Compound; Space group; Case; expt.; Theory; Theoretical band gap [eV]
montroydite (HgO); -; -; band gap = 1.9 eV (montroydite); GW (G₀W₀@r²SCAN); 2.67
TiAuZn2; Fm-3m; -; -; HSEsol+SOC; 0.00
SnGe2Si2; R3m; -; -; HISS; 0.87
Cs2SrF4; I4/mmm; -0.5% biaxial strain in the (001) plane; -; HSE06; 7.63
Cs2BiOF5; I4mm; at the lattice parameters of Cs2VOF5; -; vdW-DF-cx; 0.93
KSc2F7; Cmmm; -; -; LDA; 5.95
Y2PtSi; Amm2; -; -; WC; 0.00
TaMoGa; I4mm; -; -; vdW-DF3-opt2; 0.00
GaAlBN3; Imm2; -; -; LDA; 2.92
ZnGeN2; I-42d; +1% (001) biaxial strain, out-of-plane dimension fixed; unstrained ZnGeN2 (Pna21): band gap = 3.4 eV (direct); HSE06; 2.86
AgGaCl3Br; P1; -2% uniaxial strain along [100]; -; HISS; 5.39
SnGeSiO6; P312; -4.5% biaxial strain in the (0001) plane; -; WC; 2.94
ordered Ga0.25Al0.75As0.25Sb0.75; P3m1; uniaxially strained by -1.2% along [0001]; -; HSE06; 0.27
ScHf3Zr2; P-62m; -; -; MS2; 0.00
pyrochlore Y2Hf2O7; -; -; -; AM05; 3.26
NbW2S4; C2/m; -; -; HSE06; 0.00